| Compound | Symmetry | Theory | Remark | Heat of formation [eV atom⁻¹] |
|---|---|---|---|---|
| BaPt4Mg | F-43m | HSE06 | - | -0.67 |
| InB4N3As2 | R3m | LDA | doubtful: it includes the strain energy of another functional's geometry | -0.05 |
| Sc2Au3In2 | R-3m | HSE06 | - | -0.57 |
| In3AlP3As | Cm | MS-PBEl | doubtful: it includes the strain energy of another functional's geometry | -0.32 |
| TaMo2Pt | Ama2 | HSE06 | doubtful: it includes the strain energy of another functional's geometry | -0.26 |
| Na5HBr3F | Cm | HSE06 | - | -1.58 |
| Sc2TaC2 | C2/c | OFR2 | - | -0.75 |
| Ca3In2Al | P4/mmm | rev-vdW-DF2 | doubtful: it includes the strain energy of another functional's geometry | -0.42 |
| CuAl2AsTe2 | I-4m2 | r²SCAN | - | -0.48 |
| CaMgO2 | P3121 | PBEsol | - | -2.71 |
| C2Cl4S2 | P21/c | PET-MAD-S 1.6+D3(BJ) (machine-learned potential) | - | -0.06 |
| HfPt2 | Cmcm | r2SCAN+SOC | - | -1.08 |
| ordered In0.25Ga0.75Sb | P-4m2 | OFR2 | - | -0.17 |
| YAgTeSe | Cmm2 | WC | doubtful: it includes the strain energy of another functional's geometry | -1.06 |
| SrZr2Pt2 | I4/mmm | MS1 | doubtful: it includes the strain energy of another functional's geometry | -0.86 |
| K2ScSbTeS3 | Pm | SevenNet-0+D3(BJ) (machine-learned potential) | - | -1.22 |
| SrMg2In2 | I4/mmm | AM05 | - | -0.17 |
| Pb2Mg2STe2Se | Amm2 | MS0 | - | -0.73 |
| AgNi4Zn5 | P4/mmm | LAK | doubtful: it includes the strain energy of another functional's geometry | -0.12 |
| Sc2BiAs | R-3m | r2SCAN-L | - | -1.10 |
| ordered Hf0.25Ti0.75N | Pmmm | rSCAN | doubtful: it includes the strain energy of another functional's geometry | -1.97 |
| InGaPAs | Pm | r²SCAN | - | -0.41 |
| Sr2Mg2HfScAu4 | C222 | HSE06 | - | -0.49 |
| α-Ga4GeO8 | - | PBEsol | - | -1.89 |
| PbAg2Se2 | P-3m1 | PBEsol | - | -0.22 |
| LiNbO3-type ZnSnO3 | - | SCAN | doubtful: it includes the strain energy of another functional's geometry | -1.79 |
| L21 NbRu2Al | - | PBEsol | - | -0.64 |
| ordered Mg0.25Zn0.75O | Cmmm | HSE06 | doubtful: it includes the strain energy of another functional's geometry | -1.78 |
| MgTiPt6 | P4/mmm | rev-vdW-DF2 | - | -0.76 |
| Sr2Pd3Ge | R-3m | SevenNet-l3i5 (machine-learned potential) | - | -0.69 |
| Sc3PdAg2 | P4/mmm | HSE06 | doubtful: it includes the strain energy of another functional's geometry | -0.54 |
| IrInO4 | I41md | SevenNet-l3i5 (machine-learned potential) | - | -0.98 |